amorphous In-Ga-Zn oxide (In:Ga:Zn = 10:1:1), In atom (bonded to 5 O; 2.92 Å from the defect) at an O vacancy holding one H (charge +1; as H on metal; the missing O was bonded to 3 In; nearest metals In at 2.1 Å, In at 2.3 Å, In at 2.4 Å, In at 2.9 Å and Zn at 3.2 Å) by LAK on r²SCAN geometries (remark: such values missed their lab check, which had only other elements; a learned potential made the glass) → ¹¹⁵In nuclear quadrupole coupling constant (C_Q) -192 MHz